Simulation summary

1. PuCaNaBr6 (P-31c): r²SCAN+U Bader partial charge averaged over Na sites 0.89 e, Bader partial charge averaged over Ca sites 1.57 e, Bader partial charge averaged over Pu sites 1.96 e, Bader partial charge averaged over Br sites -0.74 e